First-principles data

Formula, Space group, Method, Remark, net magnetic moment μ [μB per atom]
V1 W1 Zr1, Amm2, PBE, -, 0.00
MnPd2F6, P42/mnm, r2SCAN, the magnetic order is undecided, 0.11